DFT results

When HfZrMo (I4mm) is calculated with HSE06, the calculated band gap is 0.0 eV.
When the Sn_Al defect (next to 4 As) in GaAl3P2As2 (P-4m2) (substitution level 1/12) is calculated with TPSS (remark: doubtful: it includes the strain energy of another functional's geometry), the substitution energy is 1.8 eV.